Task: estimate the r2SCAN+rVV10//rev-vdW-DF2 result for the dissociation of adsorbed CH3CH(CH3)OH to adsorbed CH3CH(CH3)O and H on Mo(110) with 2.3 preadsorbed acetylacetonate ligands per nm² (1.75 nm² cell, acac: acetylacetonate) (remark: the same calculation in rev-vdW-DF2 missed its lab check on clean surfaces' barriers; the layer has a lower arrangement that the search missed; any barrier to entering the layer is left out).
Answer: saddle-point energy with respect to the gaseous reactant -0.57 eV